Computed values

1. AsP3 (No. 6): r2SCAN+rVV10 interlayer distance in the bulk crystal 5.51 Å, closest interlayer contact distance 3.32 Å
2. Ta3TeIBr6 (P3m1): r2SCAN+rVV10 interlayer distance in the bulk crystal 6.78 Å, closest interlayer contact distance 3.65 Å
3. AsTe2 (No. 62): r2SCAN+rVV10 interlayer distance in the bulk crystal 5.02 Å, closest interlayer contact distance 3.76 Å
4. MoO8P2 (No. 12): r2SCAN+rVV10 interlayer distance in the bulk crystal 7.41 Å, closest interlayer contact distance 2.88 Å
5. Ba2SrIr (Cmcm): r2SCAN+rVV10 interlayer distance in the bulk crystal 7.21 Å, closest interlayer contact distance 4.51 Å
6. yttrium telluride YTe3 (No. 63): r2SCAN+rVV10 interlayer distance in the bulk crystal 12.87 Å, closest interlayer contact distance 4.31 Å
7. P2O5 (No. 62): r2SCAN+rVV10 interlayer distance in the bulk crystal 4.55 Å, closest interlayer contact distance 2.79 Å
8. Zr3VS8 (R-3m): r2SCAN+rVV10 interlayer distance in the bulk crystal 5.96 Å, closest interlayer contact distance 3.63 Å